DFT results

rev-vdW-DF2 run on reaction Rh(hfac)(CO)2* → Rh(CO)2* + hfac* on Rh(111) precovered with 5.7 CO per nm², 1.57 nm² cell, hfac: hexafluoroacetylacetonate (remark: the barrier may be too high, as the path starts above the reactants' lowest state) finished: Rh–O distance in the transition state, breaking bond = 2.82 Å, modulus of the imaginary harmonic frequency of the transition structure on a rigid slab = 58 1/cm, q_ads(TS), net Bader charge = -1.09 e, ΔE_ZPE‡ for the forward reaction = -0.03 eV